Calculated properties

Compound, Symmetry, System, Method, Result
Ba3NaNbO6, R-3c, "Ba(i)^0, supercell size: 44 atoms, reference: pure elements", DFT-PBEsol, formation energy 3.76 eV
Li2NbF6, P-31m, "(10-10) surface, 17.1 Å film", DFT-HSE06, DOS within ~0.2 eV of E_F 0.553 states/eV per atom